Computed values

Calculations on Ra2SnCl6 in P31m, #157 with r2SCAN+rVV10 yield a total magnetic moment per atom of 0.0 Bohr magnetons per atom.
Calculations on Tl3TaSe4 in I-43m, #217 with PBE yield a total magnetic moment per atom of 0.0 Bohr magnetons per atom.
With r2SCAN+rVV10, we obtain for Ac3SbS3 in R3c, #161 a total magnetic moment per atom of 0.0 Bohr magnetons per atom.
With HSE06, we obtain for Na2SiN2 in I-42d, #122 a total magnetic moment per atom of 0.0 Bohr magnetons per atom.
Calculations on ordered Mg0.5Zn0.5S in P-4m2, #115 with HSE06 yield a total magnetic moment per atom of 0.0 Bohr magnetons per atom.
With r²SCAN, we obtain for Ca2Ir3Zn14 in R-3m, #166 a total magnetic moment per atom of 0.0 Bohr magnetons per atom.
With r²SCAN, we obtain for YNiPdSn in F-43m, #216 a total magnetic moment per atom of 0.0 Bohr magnetons per atom.
Calculations on UNbB4 in Pbam, #55 with r²SCAN (remark: the magnetic order is undecided) yield a total magnetic moment per atom of 0.3 Bohr magnetons per atom.
Calculations on Lu3Ni2TaO9 in Cc, #9 with r2SCAN+U yield a total magnetic moment per atom of 0.0 Bohr magnetons per atom.
Calculations on Ruddlesden-Popper Sr3Cr2O7 with PBE yield a total magnetic moment per atom of 0.0 Bohr magnetons per atom.
With r2SCAN+U, we obtain for FeO in R-3m a total magnetic moment per atom of 0.3 Bohr magnetons per atom.
Calculations on BaZrB2S6 in R-3 with r2SCAN+rVV10 yield a total magnetic moment per atom of 0.0 Bohr magnetons per atom.
With r2SCAN+U, we obtain for Mn3Fe2CrO8 in R3m (remark: the magnetic order is undecided) a total magnetic moment per atom of 0.9 Bohr magnetons per atom.
With r2SCAN+U+rVV10, we obtain for FeTiF8 in Pmn21, #31 a total magnetic moment per atom of 0.0 Bohr magnetons per atom.
With r2SCAN0, we obtain for Na2ZrF6 in P312 a total magnetic moment per atom of 0.0 Bohr magnetons per atom.
With r2SCAN+U, we obtain for LiNi4O4F in I4/mmm a total magnetic moment per atom of 0.0 Bohr magnetons per atom.
With LDA, we obtain for FeRuAl2 in Fm-3m a total magnetic moment per atom of 0.3 Bohr magnetons per atom.
With r²SCAN, we obtain for Rb2CoCrS4 in C2, #5 a total magnetic moment per atom of 0.1 Bohr magnetons per atom.
With r2SCAN+rVV10, we obtain for NiC6Bi2 in R-3m, #166 a total magnetic moment per atom of 0.0 Bohr magnetons per atom.
With PBE, we obtain for CuBe3 in P3m1, #156 a total magnetic moment per atom of 0.0 Bohr magnetons per atom.
With r2SCAN+U+rVV10, we obtain for BiMnF8 in Imm2, #44 a total magnetic moment per atom of 0.0 Bohr magnetons per atom.
With r2SCAN+U, we obtain for Cr3TiO4 in Cmmm, #65 (remark: the magnetic order is undecided) a total magnetic moment per atom of 0.2 Bohr magnetons per atom.
With PBEsol, we obtain for NaVW2O8 in P2, #3 a total magnetic moment per atom of 0.2 Bohr magnetons per atom.
With r²SCAN, we obtain for Rb2BiCl4 in I4/mcm, #140 a total magnetic moment per atom of 0.0 Bohr magnetons per atom.
Calculations on Li3ZrN2 in P-3m1 with r²SCAN yield a total magnetic moment per atom of 0.0 Bohr magnetons per atom.
With r2SCAN+rVV10, we obtain for AgPbSF in P4bm, #100 a total magnetic moment per atom of 0.0 Bohr magnetons per atom.
With r2SCAN+rVV10, we obtain for AuI2Br in C2/m, #12 a total magnetic moment per atom of 0.0 Bohr magnetons per atom.
With r2SCAN+rVV10, we obtain for BaBi4O6Br2 in I4/mmm, #139 a total magnetic moment per atom of 0.0 Bohr magnetons per atom.
Calculations on BaSrNH in R3m, #160 with r2SCANh yield a total magnetic moment per atom of 0.0 Bohr magnetons per atom.
With r²SCAN, we obtain for Lu12Ni2Tl3 in I4/mmm a total magnetic moment per atom of 0.0 Bohr magnetons per atom.
With r²SCAN, we obtain for RhV2O6 in P42/mnm, #136 a total magnetic moment per atom of 0.1 Bohr magnetons per atom.
Calculations on Ni4TeO8 in C2/m, #12 with r2SCAN+U yield a total magnetic moment per atom of 0.2 Bohr magnetons per atom.